First-principles data

the reaction SiH4* → SiH3* + H* on Ni/Si-terminated NiSi(111) precovered with 1.7 CH2CHCH2 per nm², 1.16 nm² cell / optB88-vdW//rev-vdW-DF2 (remark: not checked against measurements; it may split as it lands) / surface reaction energy ΔE, each adsorbate in its own cell -1.29 eV
surface step NH3* + I* → NH2* + HI* on the Mo/Si-terminated (110) surface of tetragonal MoSi2 / rev-vdW-DF2 (remark: not checked against measurements) / surface reaction energy ΔE, each adsorbate in its own cell 1.26 eV
reaction Ni(EtCp)2* + H* → Ni(EtCp)* + EtCpH* on Al-terminated Ni2Al3(10-11), EtCpH: 1-ethylcyclopentadiene / optB88-vdW//rev-vdW-DF2 (remark: this method puts whole depositions too far uphill) / surface reaction energy ΔE, each adsorbate in its own cell -2.92 eV
(100)-oriented LiF surface, ligand transfer F* + SiHCl(CH3)2 → Cl* + SiHF(CH3)2, which hands Cl to a top Li atom (originally bonded to 5 F), 1.18 nm² cell / HSE06-D3(BJ)//r2SCAN+rVV10 (remark: not checked against measurements; the product has a lower form) / energy of reaction between the separated reactants and the separated products 1.47 eV / product desorption energy 1.23 eV